the gas-phase ligand exchange GaF3 + SiH2I2 → GaF2I + SiH2FI by ωB97X-D3(BJ) => length of the reacting Ga–F bond in the first reactant 1.73 Å, Ga–F Mayer bond order in the first reactant (reacting bond) 1.06, Hirshfeld charge of Ga in the first reactant 0.83 e, separation between the Si and I atoms of the second reactant's reacting bond 2.41 Å, MBO of the reacting Si–I bond in reactant 2 1.18, Hirshfeld charge of the silicon atom in the second reactant 0.24 e